DFT results

crystal  space group  method  result  observed
Sr$_{2}$BN$_{2}$I  P2$_{1}$/m  DFT-r2SCAN  density 3.91 g/cm³; energy above competing phases -17 meV/atom; cohesive energy 4.93 eV/atom  Sr2BN2I (monoclinic): density 3.936 g/cm³ (calculated from X-ray cell)
Cd2OS  I-42d  r²SCAN+rVV10  shear modulus 15 GPa; Young's modulus 42 GPa  -